Computed values

When Cl_{i} in c-BAs (ground-state configuration along the migration path) is calculated with HSE06 (remark: not checked against measurements), the lowest principal value of the elastic dipole (positive if it expands the crystal) (charge +1, Fermi level at the valence band top) is 8.5 eV, the middle principal value of the elastic dipole (positive if it expands the crystal) (charge +1, Fermi level at the valence band top) is 11.6 eV and the highest principal value of the elastic dipole (positive if it expands the crystal) (charge +1, Fermi level at the valence band top) is 44.1 eV.
When Sr_{Hf} in HfZrO4 (Pc, monoclinic) (atomically ordered alloy, global-minimum geometry for each charge state q) is calculated with DD-r2SCAN (remark: not checked against measurements), the lowest principal value of the elastic dipole (positive if it expands the crystal) (charge 0) is 15.9 eV, the middle principal value of the elastic dipole (positive if it expands the crystal) (charge 0) is 19.1 eV and the highest principal value of the elastic dipole (positive if it expands the crystal) (charge 0) is 25.9 eV.
We ran r²SCAN on N on O's site next to interstitial H in hexagonal La2O3 (P-3m1) (in its lowest form at each charge) (remark: not checked against measurements) and found that its lowest principal value of the elastic dipole (positive if it expands the crystal) (charge 0) is 3.6 eV, its middle principal value of the elastic dipole (positive if it expands the crystal) (charge 0) is 5.3 eV and its highest principal value of the elastic dipole (positive if it expands the crystal) (charge 0) is 5.3 eV.
When Al_{i} in GaN (ground-state configuration along the migration path) is calculated with GGA-PBEsol (remark: not checked against measurements), the lowest principal value of the elastic dipole (positive if it expands the crystal) (charge +3, Fermi level at the valence band top) is 8.4 eV, the middle principal value of the elastic dipole (positive if it expands the crystal) (charge +3, Fermi level at the valence band top) is 19.2 eV and the highest principal value of the elastic dipole (positive if it expands the crystal) (charge +3, Fermi level at the valence band top) is 19.2 eV.